Calculations on ordered Cd0.5Zn0.5S0.75Te0.25 (space group P3m1) with PBE yield an elastic tensor component C33 of 102.5 GPa, an elastic tensor component C44 of 16.52 GPa and a Poisson's ratio (Voigt–Reuss–Hill average) of 0.333.
Calculations on GaAgCs2Cl6 (space group P-3m1) with LDA yield an elastic tensor component C33 of 38.14 GPa, an elastic tensor component C44 of 1.63 GPa and a Poisson's ratio (Voigt–Reuss–Hill average) of 0.340.
Calculations on WMoAl10 (space group P312) with PBE yield an elastic tensor component C33 of 275.3 GPa, an elastic tensor component C44 of 106.3 GPa and a Poisson's ratio (Voigt–Reuss–Hill average) of 0.185.
Calculations on Be3La2As4 (space group P-6m2) with PBEsol yield an elastic tensor component C33 of 102.4 GPa and an elastic tensor component C44 of 24.91 GPa.
Calculations on AlInO3 (space group R3c) with r²SCAN yield an elastic tensor component C33 of 269.8 GPa, an elastic tensor component C44 of 98.47 GPa, a highest Γ-point phonon frequency of the simulation cell of 698.3 cm^-1, a Poisson's ratio (Voigt–Reuss–Hill average) of 0.261, a longitudinal sound velocity v_l (polycrystalline) of 7.355 km s⁻¹ and a speed of sound (shear waves, polycrystal) of 4.182 km s⁻¹.
With LDA, we obtain for InAlGaScO6 (space group R3) an elastic tensor component C33 of 260.4 GPa, an elastic tensor component C44 of 86.09 GPa, a highest Γ-point phonon frequency of the simulation cell of 677.0 cm^-1, a mixing energy relative to ScGaAl2O6 and ScGaIn2O6 in the R3 structure of 9.542 meV/atom, a Poisson's ratio (Voigt–Reuss–Hill average) of 0.301 and a longitudinal sound velocity v_l (polycrystalline) of 7.426 km s⁻¹.
Calculations on Nb4CNS2 (space group P-3m1) with PBE yield an elastic tensor component C33 of 315.1 GPa and an elastic tensor component C44 of 95.85 GPa.
Calculations on La4BiSb (space group I4mm) with PBE yield an elastic tensor component C33 of 100.7 GPa and an elastic tensor component C44 of 23.48 GPa.
Calculations on ordered Na0.5Li0.5Ta0.75Nb0.25O3 (space group R3) with LDA yield an elastic tensor component C33 of 249.2 GPa, an elastic tensor component C44 of 77.35 GPa, a highest Γ-point phonon frequency of the simulation cell of 933.6 cm^-1, a Poisson's ratio (Voigt–Reuss–Hill average) of 0.240, a longitudinal sound velocity v_l (polycrystalline) of 5.920 km s⁻¹ and a speed of sound (shear waves, polycrystal) of 3.464 km s⁻¹.
Calculations on Sn6CuAu5 (space group P-3m1) with PBEsol yield an elastic tensor component C33 of 166.1 GPa and an elastic tensor component C44 of 33.89 GPa.
With PBEsol, we obtain for Li4Ag2PbBi (space group R3m) an elastic tensor component C33 of 100.1 GPa, an elastic tensor component C44 of 18.30 GPa, a Poisson's ratio (Voigt–Reuss–Hill average) of 0.316, a longitudinal sound velocity v_l (polycrystalline) of 3.130 km s⁻¹, a speed of sound (shear waves, polycrystal) of 1.625 km s⁻¹ and an elastic-constant Debye temperature T_D of 204.4 K.
With PBE, we obtain for ordered Si0.5Ge0.3Sn0.2 (space group R3m) an elastic tensor component C33 of 134.8 GPa, an elastic tensor component C44 of 40.02 GPa, a Poisson's ratio (Voigt–Reuss–Hill average) of 0.236 and a Vickers hardness (empirical model) of 5.945 GPa.
Calculations on Ta2HfC3 (space group P-3m1) with PBE yield an elastic tensor component C33 of 541.0 GPa, an elastic tensor component C44 of 241.9 GPa, a Poisson's ratio (Voigt–Reuss–Hill average) of 0.208, a longitudinal sound velocity v_l (polycrystalline) of 6.515 km s⁻¹, a speed of sound (shear waves, polycrystal) of 3.955 km s⁻¹ and an elastic-constant Debye temperature T_D of 574.5 K.
Calculations on Ni3Ge2 (space group P-6m2) with PBEsol yield an elastic tensor component C33 of 334.2 GPa, an elastic tensor component C44 of 48.48 GPa, a Poisson's ratio (Voigt–Reuss–Hill average) of 0.342, a longitudinal sound velocity v_l (polycrystalline) of 5.595 km s⁻¹, a speed of sound (shear waves, polycrystal) of 2.740 km s⁻¹ and an elastic-constant Debye temperature T_D of 393.3 K.
With PBE, we obtain for ordered Ta0.5Nb0.5C (space group P-6m2) an elastic tensor component C33 of 597.1 GPa and an elastic tensor component C44 of 83.82 GPa.
Calculations on NaYBi (space group I4/mmm) with PBE yield an elastic tensor component C33 of 61.75 GPa and an elastic tensor component C44 of 20.64 GPa.